DFT results

Formula, Space group, Functional, Bulk modulus B [GPa]
NaAlSe₂, "I4/mcm, tetragonal", r2SCAN+rVV10, 35